DFT results

DFT (r2SCAN) gives Na3CuGeSi3 (space group Pmn21) an atomic volume of 21.2 Å3/atom.

DFT-LDA gives Pt1 W2 (space group P4/nmm) a ρ of 20.45 g/cm3, an energy above the lowest-energy combination of other phases of 150 meV per atom and a density of states at the Fermi energy of 0.68 per eV per atom.